Crystal & Space group & System & Method & Remark & Result \\
\hline
wurtzite InN & - & hydrogen-for-nitrogen substitution, charge +2, no free-carrier scattering, 1e20 defects/cm³ & PBEsol (partly with r2SCAN force constants) + T-matrix and Boltzmann transport & the same calculation in r2SCAN missed its lab check on dopants that give free carriers; the defect's scattering is probably a little low; the host's gap nearly or wholly closes in this functional; rough, as an atom is too loosely held to be harmonic & mean phonon-defect scattering rate τ⁻¹ at a frequency of 0.5 THz 0.043 ns⁻¹; mean phonon-defect scattering rate τ⁻¹ at a frequency of 1 THz 2.1 ns⁻¹; mean phonon-defect scattering rate τ⁻¹ at a frequency of 1.5 THz 150 ns⁻¹; mean phonon-defect scattering rate τ⁻¹ at a frequency of 2 THz 51 ns⁻¹; mean phonon-defect scattering rate τ⁻¹ at a frequency of 3 THz 61 ns⁻¹; mean phonon-defect scattering rate τ⁻¹ at a frequency of 4 THz 55 ns⁻¹ \\
a-In–Ga–Zn–O with cation ratio In:Ga:Zn = 3:1:2 & - & O atom (bonded to 1 In and 3 Zn; 3.50 Å from the defect) at interstitial H (charge -1; as a hydroxyl; nearest metals Zn at 2.4 Å, Zn at 2.4 Å, Zn at 2.6 Å, In at 2.6 Å and In at 2.7 Å) & LAK on r2SCAN geometries & such values missed their lab check; a learned potential made the glass; it may ionize in a larger cell; metals trap two of the electrons, and in HSE06 such forms are almost never as stable as charge +1 & C_Q(¹⁷O) 1.42 MHz \\
pristine RuAl(110) & - & surface Ru atom (bonded to 6 Al and 4 Ru, and to N of the adsorbate; 0.2 Å above the adsorbate-free surface's top heavy atom) beside intact adsorbed NMe3, coverage 1.00 per nm² & PBEsol ΔSCF on r2SCAN+rVV10 geometries & its lab check passed, but had no case like this; its calibration, in a metal, may not carry over & BE(Ru 3d5/2) relative to the Fermi edge with single-line experimental calibration 278.87 eV \\
hydroxylated monoclinic HfO2(001), with 7.6 bridging OH per nm² & - & reaction O-H* + AlMe3 → O-AlMe2* + CH4 (first ligand exchange), 1.06 nm² cell & HSE06-D3(BJ)//r2SCAN+rVV10 & r2SCAN+rVV10 missed its lab check on barriers & intrinsic activation energy (adsorbed state to transition state) 0.54 eV; ΔE‡ relative to separated reactants -1.36 eV; transition-state energy relative to the adsorbed products 1.36 eV \\
the reaction CH3CH* → CH2CH* + H* on Ru(10-15) & - & - & rev-vdW-DF2 & - & C-H separation at the saddle point for the dissociating bond 1.56 Å; ν_imag of the transition state (magnitude, slab frozen) 863 cm⁻¹; net Bader charge of the adsorbate at the transition state -0.36 e; zero-point energy correction to the forward activation energy -0.11 eV \\
fcc Cu & - & vacancy-assisted diffusion of substitutional silver on copper sites, path: the lowest for long-range travel & RPBE & the same calculation in PBEsol missed its lab check & ΔP_min, lowest principal value of the transition-state elastic dipole tensor less the orientational average of the ground-state one (P > 0 for expansion) -1.0 eV; middle eigenvalue of ΔP = P_saddle − ⟨P_ground state⟩, with ⟨ ⟩ the average over orientations (positive for lattice expansion) 0.2 eV; largest eigenvalue of ΔP_ij = P_ij(saddle) − ⟨P_ij(ground state)⟩ averaged over orientations (positive for lattice expansion) 5.2 eV \\
one antimony atom on free-standing monolayer 1H-MoSe₂ with oxygen in place of one selenium of the upper face & - & where it lands from above, in a periodic sheet of 81 atoms & HSE06+rVV10 on r2SCAN+rVV10 geometries & - & energy of the highest occupied state referenced to the atom-side vacuum level -5.57 eV; LUMO energy relative to the vacuum level on the atom's side -3.96 eV \\
pristine TiN(100) & - & reaction HfCp2Cl2 → C10H9Cl2Hf* + H* (by C-H scission, with the H going to the surface's N; HfCp2Cl2 = dichlorobis(cyclopentadienyl)hafnium), 1.16 nm² cell & RPBE//r2SCAN+rVV10 & r2SCAN+rVV10 missed its lab check on barriers & barrier height measured from the adsorbed state 1.27 eV; apparent barrier (transition state vs. separated reactants) 1.49 eV \\
a-In–Ga–Zn–O with cation ratio In:Ga:Zn = 3:2:1 & - & O atom (bonded to 2 In and 1 Ga; 2.89 Å from the defect) at an O vacancy holding one H (charge +1; as H on metal; the missing O was bonded to 2 In, 1 Ga and 1 Zn; nearest metals Ga at 1.9 Å, Zn at 2.5 Å, In at 2.7 Å, In at 3.1 Å and In at 3.6 Å) & HSE06 on r2SCAN geometries & such values missed their lab check; a learned potential made the glass & C_Q(¹⁷O) 5.28 MHz \\
C & Fd-3m & Pd on C's site & DD-RSH-CAM & - & highest thermodynamically stable charge state 2 e \\
α-cristobalite SiO₂(101) surface with 4.9 single silanol groups per nm² & - & O atom (bonded to O and Si of the surface) of adsorbed atomic O, coverage 0.61 per nm² & HSE06 ΔSCF on r2SCAN+rVV10 geometries & not checked against measurements; at best metastable, as a reacted form is lower; a bond of the surface opens; less sure, as electrons probably drifted into a level that the hole pulls down & O 1s CLS relative to O coordinated to 2 H in an isolated H₂O molecule -0.90 eV \\
aqueous-phase ligand exchange [Ni(C₂H₄NO₂)(H₂O)₄]⁺ + C₂H₄NO₂⁻ → [Ni(C₂H₄NO₂)₂(H₂O)₂] + 2 H₂O & - & ligand, in any protonation state: glycinate & ωB97M-V/C-PCM//B3LYP-D4 with no outer waters & the same calculation in ωB97M-V/SMD missed its lab check & log10 of the stability constant at 25 °C 14.0 \\
gas-phase dissociation Nb(NtBu)(OH)2⁻ → Nb(OH)2⁻ + NtBu & - & - & ωB97M-V//ωB97X-D3(BJ) & not checked against measurements & dissociation energy at 0 K 5.35 eV \\
Pt adatom on a free-standing 1H-MoTe₂ monolayer with a V_Te2 column vacancy (top and bottom Te of the same column missing) & - & - & HSE06+rVV10 on r2SCAN+rVV10 geometries & not checked against measurements; leaving the opening costs more & penetration barrier through the sheet from the most stable site 0.91 eV \\
InGaZnO₄ & P2/m, monoclinic & rhenium-for-gallium substitution, with its cations ordered, net spin 2 μB at charge +2 and 3 μB at charge +1 & r²SCAN & one charge would lose its carrier to a band; from an extrapolated curve; such values missed their lab check & structural relaxation energy of the q = +1 state from the atomic positions of the q = +2 state 1.16 eV; Huang–Rhys factor for lattice relaxation after the charge-state change +2 → +1, evaluated in charge state +1 43 \\
Ir(111) with 3.9 O per nm² on its terrace & - & etch step *IrO2 + *O → IrO3(g) (the Ir is an adatom, and takes O from the terrace), 1.02 nm² cell & rev-vdW-DF2//r2SCAN+rVV10 & not checked against measurements; the open-shell product is less sure & reaction energy to the separated products 3.35 eV; product desorption energy 2.49 eV \\
gas-phase dissociative electron attachment e⁻ + HNEt2 → NHEt⁻ + C2H5 & - & parent molecule: diethylamine & B2GP-PLYP-D3(BJ)//ωB97X-D3(BJ) & not checked against measurements & thermodynamic threshold (T = 0 K) 2.85 eV \\
pristine NiAl(110) & - & reaction RuCp2 → Ru(C5H5)* + C5H5* (RuCp2 = bis(cyclopentadienyl)ruthenium), 0.92 nm² cell & optB88-vdW//r2SCAN+rVV10 & r2SCAN+rVV10 missed its lab check on barriers; a higher saddle may lie on the way; a lower path may exist; other bonds change too; the saddle covers only part of the step & barrier height measured from the adsorbed state 1.71 eV; apparent barrier (transition state vs. separated reactants) 1.00 eV \\
gaseous Si(nPr)(OMe)2 & - & name: dimethoxo(propyl)silicon & ωB97M-V//ωB97X-D3(BJ) & - & Si 3p character of the excess-electron orbital in the relaxed anion 49 %; Si 3s character of the excess-electron orbital in the relaxed anion 23 %; C 2p character of the excess-electron orbital in the relaxed anion 11 %; O 2p character of the excess-electron orbital in the relaxed anion 8 %; RMS orbital radius of the additional electron in the relaxed negative ion 1.9 Å \\
gas-phase reaction La(EtCp)3 → La(EtCp)2 + EtCp & - & - & a collision-limit estimate on PBE0-D3(BJ) & not checked against measurements & upper limit of log10 k∞ (k∞ in s⁻¹) at 200 °C -23.4; upper limit of log10 k∞ (k∞ in s⁻¹) at 300 °C -15.6; upper limit of log10 k∞ (k∞ in s⁻¹) at 400 °C -10.1 \\
aqueous half-reaction [Cu(NH3)4(H2O)]²⁺ + e⁻ ⇌ [Cu(NH3)4]⁺ + H2O & - & - & PBE0-D3(BJ)/SMD//B3LYP-D4 with 12 explicit outer waters & the method's mean absolute error on like measurements is 0.19 V & E° vs SHE -0.16 V \\
reaction MoH2Cp2* → MoHCp2* + H* on Mo(110) precovered with 4.6 NH per nm² & - & 1.75 nm² cell & optB88-vdW//rev-vdW-DF2 & the same calculation in rev-vdW-DF2 missed its lab check on clean surfaces' barriers; the clean surface's value is doubtful & transition-state destabilization relative to the clean surface, both energies referenced to the gas (positive = less stable) 0.51 eV \\
SrPd5 & P6/mmm & r2SCAN structure & HSE06 + Boltzmann transport with a constant relaxation time & the same calculation in r2SCAN missed its lab check on Hall coefficients for a constant mean free path; the mean Hall coefficient's sign depends on the scattering that is assumed & ordinary low-field Hall coefficient R_H for B ∥ a at 295 K (negative for electrons) -1.90 ×10⁻¹⁰ m³/C; initial slope dρ_H/dB of the ordinary Hall resistivity at 295 K for B ∥ c (negative if electron-like) 0.969 ×10⁻¹⁰ m³/C; ordinary R_H at 295 K (low-field limit, directional average, negative if electron-like) -0.946 ×10⁻¹⁰ m³/C \\
an extra Ag atom in amorphous Hf41Si11N48 & - & relaxed from the largest voids, mean over sites & r²SCAN & a learned potential made the glass & Q_B(Ag), relaxed site -0.45 e; volume assigned to silver at rest by Bader partitioning of the charge density 21.6 Å^3; magnetic moment of Ag at rest (not at a saddle point) 0.0 Bohr magnetons; shortest Ag–X distance (X = any atom), relaxed geometry 2.31 Å \\
TiAl3 & I4/mmm & interstitial N, under 1 bar of N2, if no compound forms & PBEsol on rescaled r2SCAN geometries & not checked against measurements; beyond the dilute limit, so only a formal value & common logarithm of the equilibrium N-to-host atom ratio in solid solution at 100 °C 10.1; common logarithm of the equilibrium N-to-host atom ratio in solid solution at 400 °C 3.6; common logarithm of the equilibrium N-to-host atom ratio in solid solution at 800 °C 0.6 \\
gaseous NbFCl3⁻ & - & anion of: trichlorofluoroniobium & ωB97M-V//ωB97X-D3(BJ) & - & 2S+1 (ground state) 3 \\
vacancy-compensated Yb-doped Pca2₁ HfO₂, Yb on 6.25% of cation sites and vacancies on 1.56% of O sites & - & stress-free, one quasi-random Hf30Yb2O63 cell, uniform polarization reversal with oxygen crossing the cation planes, through Pbcm & r²SCAN & the same calculation in r2SCAN+rVV10 missed its lab check; real films switch at far lower fields & intrinsic E_c from the steepest slope of the path (forward) 19.6 MV/cm; intrinsic E_c from the steepest slope of the path (backward) 19.2 MV/cm \\
gas-phase dissociative electron attachment e⁻ + Ru(EtCp)Me(CO) → RuMe(CO) + EtCp⁻ & - & - & ωB97M-V//ωB97X-D3(BJ) & not checked against measurements & thermodynamic threshold (T = 0 K) 2.16 eV \\
GaAl7N8 & Cm & Fe on Ga's site, an ordered alloy, with the pure elements as reservoirs & rev-vdW-DF2 with HSE06 band edges & not checked against measurements & ΔH_f (E_F = E_VBM + E_g/2) 2.00 eV; most stable charge state with the Fermi level at midgap 0.00 e \\
HCl on unpassivated, bare Ni(100) & - & coverage 1.04 per nm², reacted: split into Cl (on Ni) and H (on Ni), 1 Cl-H bond opened & vdW-DF2 & the same calculation in r2SCAN+rVV10 missed its lab check; other products may be lower & energy of reactive adsorption from the gas phase, negative for exothermic adsorption -1.45 eV \\
wurtzite ZnO & P6₃mc, hexagonal & palladium-for-zinc substitution & r2SCAN with HSE06 band edges & less sure for a partly filled d or f shell; a charge may not be stable; the host's gap may be too narrow & (0/-1) defect level above the top of the valence band 2.46 eV; (0/-1) defect level below the bottom of the conduction band 0.08 eV \\
amorphous In₂O₃ & - & In atom (neighbours O at 2.11, 2.21, 2.22, 2.23, 2.45 and 2.51 Å; H at 1.92 Å; nearest metal In at 3.33 Å; 1.92 Å from the defect) at an O vacancy holding one H (charge -1; as H on metal; the missing O was bonded to 3 In; nearest metals In at 1.8 Å, In at 1.9 Å, In at 2.2 Å, In at 3.5 Å and In at 3.5 Å) & LAK on r2SCAN geometries & such values missed their lab check, which had only other elements; a learned potential made the glass; it may ionize in a larger cell; metals trap two of the electrons, and in HSE06 such forms are almost never as stable as charge +1 & ¹¹⁵In quadrupolar coupling constant C_Q 211 MHz; quadrupolar asymmetry 0.47 \\